Calculated properties

CuZn2In [#11] / DFT-r2SCAN / ħω_p: 7.61 eV / RMS Fermi velocity: 11.3 ×10⁵ m/s / electrical resistivity times electron MFP: 10.1 ×10⁻¹⁶ Ω m² / ħω_p,min: 6.74 eV / ωp,max: 8.71 eV / ρ0λ along the best axis: 8.34 ×10⁻¹⁶ Ω m²